When CdMg4Te5 (Cm) is calculated with DFT (PBEsol), the lattice constant a is 7.901 Å, the lattice constant b is 4.571 Å, the lattice constant c is 18.77 Å, the density is 4.193 g/cm³, the mean distance to the nearest neighbour is 2.790 Å and the mean distance from Mg to its 4 nearest neighbours is 2.790 Å.